- In3Te in P4/mmm, (110) face, 5.6 Å film: HSE06 hybrid DFT density of states within about 0.2 eV of the Fermi level 0.450 states/eV per atom
- Nb6VPd in I4/mmm, (100) surface, 11.4 Å film: r2SCAN meta-GGA density of states within about 0.2 eV of the Fermi level 1.033 states/eV per atom
- ErFe2B2 in I4/mmm, (100) surface, 3.6 Å film: TM density of states within about 0.2 eV of the Fermi level 1.675 states/eV per atom, spin polarisation near the Fermi level -71.82 %, largest spin moment on one atom 2.616 μB
- Zr3NbBi, (001) film, about 11 Å thick (on the ordered crystal's own axes): WC density of states within about 0.2 eV of the Fermi level 1.299 states/eV per atom
- Sc4Ru3Ga in R-3m, (10-10) face, 3.9 Å film: r2SCAN+SOC density of states within about 0.2 eV of the Fermi level 0.650 states/eV per atom
- MgY2Se3 in I4/mmm: mBEEF density of states within about 0.2 eV of the Fermi level 0.286 states/eV per atom
- Ag7Cu3 in Amm2, (010) face, 7.9 Å film: DFT (PBEsol) density of states within about 0.2 eV of the Fermi level 0.273 states/eV per atom
- WAs2 in Cmc2_1, (010) face, 5.9 Å film: rev-vdW-DF2 density of states within about 0.2 eV of the Fermi level 0.770 states/eV per atom
- Y5HfP6 in C2/m, (010) face, 11.7 Å film: r2SCAN meta-GGA density of states within about 0.2 eV of the Fermi level 0.207 states/eV per atom
- CrB in Cmcm: r2SCAN meta-GGA density of states within about 0.2 eV of the Fermi level 0.613 states/eV per atom, mean Fermi velocity 3.569 10⁵ m/s
- TiCuB in Cmcm, (001) face, 6.0 Å film: r2SCAN meta-GGA density of states within about 0.2 eV of the Fermi level 0.638 states/eV per atom
- SrMg2PtIn in I4mm, (100) face, 10.9 Å film: r2SCAN+SOC density of states within about 0.2 eV of the Fermi level 0.520 states/eV per atom
- ScRhCuSi2 in I-4m2: AM05 density of states within about 0.2 eV of the Fermi level 0.631 states/eV per atom
- ordered W0.5Mo0.5 in P4/nmm, (100) face, 8.9 Å film: DFT-LDA (remark: doubtful) density of states within about 0.2 eV of the Fermi level 0.840 states/eV per atom
- CaPt2Ga2 in P4/nmm, (100) face, 6.1 Å film: HSE06 hybrid DFT density of states within about 0.2 eV of the Fermi level 0.209 states/eV per atom
- Cu2P, (111) film, about 12 Å thick: HSE06 hybrid DFT density of states within about 0.2 eV of the Fermi level 0.332 states/eV per atom